First-principles data

monoclinic yttrium manganese gallium germanide (Y2Mn2Ga2Ge) (space group C2/m) by PBEsol => E_form -0.38 eV per atom
RuPtCuAl (space group F-43m) by PBEsol => mean Fermi speed 2.429 10⁵ m/s
monoclinic Li2N2C2SO (space group Pm) by SevenNet-l3i5+D3(BJ) (machine-learned potential) => minimum optical phonon frequency ω_min at the Γ point (imaginary modes negative) 81.10 cm^-1
monoclinic C4H6Se (space group C2/c) by rVV10 => E_form 0.05 eV per atom
Ga2IBr (space group C2/m) by HSE06+D3(BJ) => calculated energy band gap 1.18 eV
perovskite KNiF3, biaxially strained by -0.75% in the (001) plane by r²SCAN (remark: doubtful) => harmonic mean of the directional hole effective masses 7.773 m_e
trigonal Sr3Al3Si2SbO14 (space group P321), biaxially strained by -1.5% in the (0001) plane by MACE-MPA-0 (machine-learned potential) => mean atomic volume 12.9 Å^3/atom
CaIrO3-type MgSiO3, 4.5 GPa by HSE06+BSE => reflectance at 589 nm 8.668 %, real part of the complex refractive index at 589 nm 1.835 [measured: MgSiO3 (clinoenstatite) at ambient pressure: refractive index 1.66 (at 589 nm, single value)]
monoclinic C10F4N4S4 (space group P2_1/c) by HSE03 => calculated minimum direct band gap 1.952 eV
rhombohedral ordered Hg0.5Mg0.5S (space group R3m) by LDA => mean atomic volume 23.2 Å^3/atom
rhombohedral nickel lead hydride (NiPbH6) (space group R-3m) by PBEsol => mean atomic volume 8.7 Å^3/atom
trigonal Ti2N2S (space group P-3m1) by HSE06 (remark: doubtful) => calculated minimum direct band gap 1.402 eV
tetragonal Ta-Al compound Ta5Al3 (space group I4/mcm), cell parameters taken from Ta5Ga3 by PBEsol (remark: doubtful: the average over energy may be far from the value at the Fermi level itself, and can even change the other way) => electronic DOS in a window of about ±0.4 eV centered on the Fermi energy 0.663 states/eV per atom
tetragonal zinc manganese germanide (ZnMnGe) (space group P4/nmm) by r²SCAN (remark: not the ground state; doubtful; without LO-TO splitting) => ω_max(Γ) 253 cm^-1
tetragonal Zn4SSePo2 (space group I-42m) by PBEsol => mean atomic volume 25.5 Å^3/atom
trigonal potassium zinc cobalt hydride (K2ZnCoH6) (space group P-3m1) by r2SCAN+rVV10 => magnetic moment 0.10 μB per atom
monoclinic AuSi4P2 (space group C2/m) by rev-vdW-DF2 (remark: doubtful: it includes the strain energy of another functional's geometry) => E_form 0.07 eV per atom
monoclinic zirconium tantalum carbide (Zr2Ta2C3) (space group C2/m) by OFR2 => calculated energy band gap 0.00 eV
monoclinic Y-Ag-Al-Ga compound Y6Ag4AlGa (space group C2/m), under biaxial strain of +2.4% in the (010) plane, other dimensions fixed by HSE06 => calculated energy band gap 0.00 eV
orthorhombic Ni-Pd-Sn compound Ni2Pd2Sn3 (space group Amm2) by vdW-DF2 (remark: doubtful: it relaxed to a cell whose proportions differ from the given one's by over 8%) => E_form -0.09 eV per atom
tetragonal Hf-Mn-Au compound Hf2MnAu9 (space group P4/mmm) by r²SCAN (remark: without LO-TO splitting) => ω_max(Γ) 146 cm^-1
TiSiC2 (space group R3m) by RPA@r2SCAN => E_form -0.10 eV per atom
triclinic C4H12P10S8 (space group P-1) by PBEsol+D3(BJ) => harmonic mean of the directional hole effective masses 0.568 m_e
rhombohedral Ta-Co-Ir compound Ta2Co3Ir (space group R-3m) by MS-B86bl => calculated energy band gap 0.00 eV
tetragonal Cu-Mo compound CuMo8 (space group I4/mmm) by PET-OMat-S (machine-learned potential) => modulus of rigidity (Hill average) 58.67 GPa, Hill-averaged Young's modulus 161.8 GPa, elastic stiffness c11 295.8 GPa, elastic stiffness c12 192.6 GPa, elastic stiffness c13 164.6 GPa, elastic stiffness c33 362.2 GPa
tetragonal W-Mn compound WMn4 (space group I4/m) by MACE-MPA-0 (machine-learned potential) (remark: doubtful: it relaxed to a cell whose proportions differ from the given one's by over 8%) => mean atomic volume 12.2 Å^3/atom
rhombohedral SrMg2P2O8 (space group R-3) by MACE-MPA-0 (machine-learned potential) => bulk modulus 64 GPa
monoclinic yttrium tin telluride (Y4SnTe4) (space group C2/m), under biaxial strain of +1.5% in the (100) plane, other dimensions fixed by AM05 => electronic DOS in a window of about ±0.2 eV centered on the Fermi energy 0.105 states/eV per atom
tetragonal ordered Mg0.5Hg0.5Se (space group I-42d) by LDA => mean atomic volume 26.3 Å^3/atom
rhombohedral beryllium cadmium selenide (BeCd6Se7) (space group R3) by LDA => calculated minimum direct band gap 0.577 eV
triclinic C10H12N4O5Te (space group P1) by rVV10 => modulus of rigidity (Hill average) 8.42 GPa, Hill-averaged Young's modulus 22.58 GPa, Poisson's ratio (Voigt–Reuss–Hill average) 0.340
YWP3 (space group Cmcm) by SCAN+rVV10 => electronic DOS in a window of about ±0.2 eV centered on the Fermi energy 0.233 states/eV per atom